compound, symmetry, functional, remark, result
Fm-3m cobalt disilicide (111)/Fd-3m carbon (111) interface, -, r²SCAN+rVV10, -, shortest distance across 1.89 Å
P42/mnm ruthenium dioxide (100)/Pm-3n niobium-tin (110) interface, -, r²SCAN+rVV10, -, work of separation 6.55 J/m²; shortest distance across 1.97 Å; contact potential 2.08 eV
Ho2Pt3Al9, Cmcm, r2SCAN, -, shear modulus 82 GPa; Young's modulus 204 GPa
Be5Zn7P8, P-4m2, r2SCAN, -, calculated least direct gap 1.03 eV
Pm-3m nickel monoaluminide (110)/Pm-3m barium zirconate (100) interface, -, r²SCAN+rVV10, -, shortest distance across 1.96 Å; interface dipole 1.94 eV
MgPdP, F-43m, r2SCAN, -, net moment 0.00 μB/atom
Pm-3m FeCo(110) on P42/mnm ZnF2(100), -, r²SCAN+rVV10, -, shortest distance across 1.96 Å; interface dipole -0.388 eV
Ta6C2N, P312, r2SCAN, -, density 15.24 g/cm³; energy above competing phases 31 meV/atom; cohesive energy 8.31 eV/atom; states at Fermi level 0.29 per eV per atom
Pnma Ni2Si(001) on P63/mmc K3Sb(10-11), -, r²SCAN+rVV10 with HSE06 band edges, this method failed a lab check: a barrier's change between two metals on one substrate, electron barrier -0.313 eV; hole barrier 1.18 eV
IrGe/germanium (001) contact, -, r²SCAN with HSE06 band edges, -, electron barrier 0.696 eV; hole barrier -0.0432 eV
1L-MoxW1−xSe2 (x = 0.75)/1L-tungsten disulfide, -, r²SCAN+rVV10 with HSE06 band edges, -, electron barrier from the lower sheet into the upper 0.0407 eV
Fm-3m lithium chloride (100)/Pnma antimony trisulfide (100) interface, -, r²SCAN+rVV10, -, work of separation 0.219 J/m²; shortest distance across 2.71 Å; interface dipole 0.0684 eV